HgZn4SeTe4 (Cm), (010) surface, 8.6 Å film
functional: HSE06
conduction band minimum below the vacuum level: 3.4 eV

Nb5WC2N4 (P3m1), P substituting for N (P_N) (site 4 of 4), 1 in every 16 substituted
functional: r²SCAN
density of states within about 0.4 eV of the Fermi energy: 0.294 states/eV per atom

layered perovskite NaLaTiO4, (100) face, d_slab = 3.7 Å
functional: AM05
calculated band gap Eg: 3.8 eV

tetragonal strontium titanate, Cd substituting for Ti (Cd_Ti), 1 in every 8 substituted
functional: PBEsol
remark: doubtful: the cell isn't fully relaxed
net spin magnetisation per cell: 0.486 μ_B
largest on-site spin moment: 0.032 μ_B